DFT results

| compound | system | functional | remark | apparent barrier (transition state vs. separated reactants) [eV] | Ea from the adsorbed state [eV] | ΔE, separated reactants → adsorbed products [eV] | overall reaction energy, separated reactants to separated products [eV] |
|---|---|---|---|---|---|---|---|
| methylated amorphous SiO2 as a model for SiOCH, with 2.8 Si–CH3 nm⁻² and 1.4 OH nm⁻² | reaction O-H* + Ta(NtBu)(NMe2)3 → O-Ta(NtBu)(NMe2)2* + HNMe2 (Ta(NtBu)(NMe2)3 = (tert-butylimido)tris(dimethylamido)tantalum) at a full inhibitor layer of (dimethylamino)trimethylsilane (bound by SiMe3(NMe2) + H* → SiC3H9* + C2H7N; 0.7 per nm²), 1.45 nm² cell | r2SCAN+rVV10 | not checked against measurements; one patch of a glass that a learned potential made; the slab may have a lower form | -0.29 | 0.64 | -1.34 | -0.76 |